First-principles data

According to PBEsol, Na2La2SSe3 in P3m1 has a min. optical phonon freq. at Γ (imag. as negative) of 21.18 cm^-1, an orientationally averaged electronic relative permittivity εr,∞ of 5.854, a long-wavelength index of refraction (isotropic average) of 2.420 and an optical birefringence (extraordinary minus ordinary) of -0.267.
According to PBEsol, TiRh2 in Cmmm has a min. optical phonon freq. at Γ (imag. as negative) of 106.5 cm^-1.
At the PET-OMat-S (machine-learned potential) level, Ta2NbRh9 in P-3m1 shows a min. optical phonon freq. at Γ (imag. as negative) of 95.59 cm^-1.
At the PBEsol level, BaBiCaO6Ta in #146 shows a min. optical phonon freq. at Γ (imag. as negative) of 83.51 cm^-1, an orientationally averaged electronic relative permittivity εr,∞ of 5.419, a long-wavelength index of refraction (isotropic average) of 2.328 and an optical birefringence (extraordinary minus ordinary) of -0.066.
At the PET-MAD-S 1.6 (machine-learned potential) level, BaScZn in #123 shows a min. optical phonon freq. at Γ (imag. as negative) of 44.74 cm^-1.
According to PET-OMat-S (machine-learned potential), B2 CoSi (-2.25% biaxial strain in the (001) plane) has a min. optical phonon freq. at Γ (imag. as negative) of 255.2 cm^-1.
According to PBEsol, CaCs2Te2 in #72 has a min. optical phonon freq. at Γ (imag. as negative) of 32.56 cm^-1, an orientationally averaged electronic relative permittivity εr,∞ of 4.051 and a long-wavelength index of refraction (isotropic average) of 2.013.
At the PBEsol level, Li2PtO2 in Immm shows a min. optical phonon freq. at Γ (imag. as negative) of 149.4 cm^-1, an orientation-averaged phonon thermal conductivity at 300 K of 11.80 W m-1 K-1 and an average κL at 300 K (isotopically pure) of 11.90 W m-1 K-1.